First-principles data

Formula	Space group	Case	Functional	Remark	Formation energy [eV]
willemite-II Si3N4	I-43d	neutral N vacancy, 28-atom cell, N-rich	DFT (PBE)	doubtful	5.00
Ga$_{3}$Sb$_{2}$As	Imm2, orthorhombic	neutral Sb interstitial (Sb$_\text{i}$), 30-atom cell, from the pure elements	DFT (r2SCAN)	-	3.43
TiTa$_{3}$C$_{4}$	Cmmm, orthorhombic	neutral Ta vacancy defect (Vac$_\text{Ta}$) (site 1 of 2), 32-atom cell, from the pure elements	DFT (r2SCAN)	-	4.56
WS$_{2}$	P6$_{3}$/mmc, hexagonal	neutral interstitial H atom (H$_\text{i}$), 24-atom cell, S-rich	SevenNet-l3i5+D3(BJ) (machine-learned potential)	-	2.66
Ga$_{3}$PtY	I$\bar{4}$m2, tetragonal	neutral Pt vacancy defect (Vac$_\text{Pt}$), 25-atom cell, from the pure elements	r2SCAN+D3(BJ)-ATM	doubtful: it includes the strain energy of another functional's geometry	2.06
WN	P6$_{3}$mc, hexagonal	neutral N vacancy defect (Vac$_\text{N}$), 36-atom cell, N-rich	DFT (r2SCAN)	doubtful: it includes the strain energy of another functional's geometry	1.73
Pt$_{3}$TiSi$_{4}$	Pm, monoclinic	neutral Pt vacancy defect (Vac$_\text{Pt}$) (site 1 of 3), 32-atom cell, from the pure elements	PET-OMAD-S (machine-learned potential)	-	1.97
ordered ZnS$_{0.6}$Se$_{0.4}$	Cm, monoclinic	neutral S vacancy defect (Vac$_\text{S}$) (site 3 of 3), 30-atom cell, from the pure elements	AM05	doubtful: it includes the strain energy of another functional's geometry	3.42